[PBEsol ΔSCF on r2SCAN+rVV10 geometries] hydroxylated anatase TiO2 (001) facet with 4.7 singly coordinated OH groups per nm², surface Ti atom (bonded to 6 O; 1.5 Å below the adsorbate-free surface's top heavy atom) beside intact adsorbed BuPO3H2, at a coverage of 0.78/nm² (remark: its lab check passed, but had no case like this; the real surface's full reconstruction is left out; its calibration, in a metal, may not carry over; less sure for a transition metal in a compound): E_B(Ti 2p3/2) (adsorbate-free surface E_vac = 0, calibrated to one experimental line) = 462.62 eV
[PBEsol ΔSCF on r2SCAN+rVV10 geometries] bare TiN(100), surface Ti atom (bonded to 5 N, and to Si of the adsorbate; 0.1 Å below the adsorbate-free surface's top heavy atom) beside reacted SiMeCl3 (split into CH3Cl2Si (on Ti) and Cl (on Ti)), coverage 0.86 per nm² (remark: its lab check passed, but had no case like this; its calibration, in a metal, may not carry over; other products may be lower): E_B(Ti 2p3/2) (E_F = 0, calibrated to one experimental line) = 454.73 eV